With HISS, we obtain for a (010) thin film of Pt5In (thickness ≈ 8 Å, indexed as {110} in the underlying cubic cell, Pd substituted for the outermost Pt) a DOS near EF (about ±0.2 eV) of 0.622 states/eV per atom.

With hybrid DFT (HSE06), we obtain for ordered Mg0.2Cd0.8Se0.4Te0.6(11-20) [#160] (4.5 Å slab) a CBM depth below vacuum of 3.28 eV.

Calculations on Si substituting for Al (next to 1 Ir, 1 Ni and 6 Rh) in IrRh2Ni2Al5 [R3m] (20% Si) with DFT (r2SCAN) yield a lattice parameter a of 4.147 angstrom, a cell parameter along the c axis of 25.38 angstrom, an average nearest-neighbor distance at the 8-coordinate dopant site of 2.501 angstrom and a lattice volume change on a per-atom basis of -1.278 %.

Calculations on Y4RuCu2Zn [R-3m] with MACE-MPA-0 (machine-learned potential) yield a K0 of 73 GPa.